Calculated properties

Task: estimate the r2SCAN+rVV10 result for Hf0.5Zr0.5O2:(La,Ta) in the polar Pca2₁ phase, on 6.25% and 6.25% of cation sites respectively (epitaxially strained to the (001) plane of the polar phase at -2% biaxial strain, in its own lowest-energy orientation, single Hf14Zr14La2Ta2O64 SQS) (remark: not checked against measurements).
Answer: energy relative to the polar Pca21 film -22.3 meV per formula unit

Q: What does rev-vdW-DF2 give for the band of the S-H stretch of weakly hydrogen-bonded SH2 bonded to Zn (the higher in wavenumber of 2 such; one mode per cell) at the reacting site before the step S-H* + HfCl4 → S-HfCl3* + HCl on ZnS(110) (B3 structure) with a partially dissociated H2S layer (1:1 with surface Zn, one-third present as SH + H) (lateral cell size 1.2 nm²) (remark: not checked against measurements)?
A: The infrared intensity (per cell, field normal to the surface) is 0.3 km/mol.

Q: What does HSE06 give for a germanium–phosphorus defect pair (GeSi–PSi) in β-Si3N4 (charge 0, spin 1/2, about C1 symmetry, nucleus: N with 1 P at 1.57 Å, 1 Si at 1.72 Å and 1 Ge at 2.02 Å, 2.02 Å from the atom with the most spin) (remark: this charge is never the stable one)?
A: The net p spin on the atom (in its PAW sphere) is 0.070 electrons.

Task: estimate the r2SCAN with semicore states result for an O atom (bonded to 2 In and 1 Ga at 1.84 to 2.17 Å) (the higher in coupling of 2 such) in In-Ga-Zn oxide (amorphous, 4:1:1 metal atomic ratio) (defect-free, melt-quenched sample 6) (remark: such values missed their lab check; a learned potential made the glass).
Answer: quadrupole coupling C_Q of ¹⁷O 5.91 MHz

Task: estimate the PBE0-D3(BJ)//ωB97X-D3(BJ) result for the gas-phase dissociation Zr(OMe)4(NHMe2) → Zr(OMe)3(NHMe2) + OCH3 (remark: not checked against measurements).
Answer: bond dissociation energy at 0 K 4.60 eV

Task: estimate the TASK on r2SCAN geometries result for InAlP2 (P-4m2) with Be on 3.12% of the Al sites (3.4×10²⁰ cm⁻³) (ordered alloy, periodic array of neutral dopants, at the undoped r2SCAN lattice, no spin-orbit coupling) (remark: not checked against measurements).
Answer: number of free holes per dopant 1

Q: What does RPBE ΔSCF on r2SCAN+rVV10 geometries give for an N atom (in C6H18N3Ti; bonded to 2 C and Ti; one of 2 alike) of the adsorbed product of the step Ti(NMe2)4 → Ti(NMe2)3* + NMe2* on W(110) with half a monolayer of O adsorbed at three-fold hollows in a (2×1) pattern (adsorption density 0.88 nm⁻²) (remark: its lab check passed, but had no case like this; the product may have lower forms)?
A: The core-level N 1s binding energy (from the Fermi level, calibrated to one measured line) is 397.88 eV.

Task: estimate the r2SCAN on r2SCAN+rVV10 geometries result for an unsupported 6-cation-layer slab model of the rutile (P42/mnm) GeO2 (100) surface (2×2 supercell, 3 HF adsorbed on each surface per 51 Å² cell) (remark: not checked against measurements).
Answer: surface energy (mean of both faces, relative to the crystal and free HF at 0 K) -0.1 J/m2, energy relative to the bulk rutile (P42/mnm) phase and free HF at 0 K -27.5 meV per cation and energy change from the bare film (per HF taken up, negative if favorable) -1.368 eV